Calculated properties

When cubic GeTe is calculated with HSE (remark: doubtful: the step to a band edge, which was taken from another method's bands, may not hold here), the computed direct gap E_g,dir is 0.550 eV.
When B2 ZrRu (Pm3̄m) (at 8 GPa) is calculated with GGA-PBE, the computed band-gap energy is 0.00 eV.
We ran GGA-PBE on MnNi2O4 (Fd-3m) (remark: not the ground state) and found that its spin polarization around the Fermi energy is 73.74 % and its largest local spin magnetic moment μ_spin is 3.607 μB.
When Sn₂CGe (P4̄m2) is calculated with r²SCAN, the lowest ω_opt(Γ) (< 0 if imaginary) is 77.06 cm⁻¹.